DFT results

## the reaction Ru(CH2CHCHCH2)(PhEt)* → Ru(CH2CHCCH2)(PhEt)* + H* on Ru(10-15) precovered with 11.8 H per nm², 1.69 nm² cell, PhEt: ethylbenzene
harmonic transition-state theory on rev-vdW-DF2 results
remark: this method missed its lab check on clean surfaces' barriers; may be too fast, as any rise to the separated fragments isn't counted
log10 of the reaction probability per collision from the gas (300 °C, if the layer doesn't block it): 0.0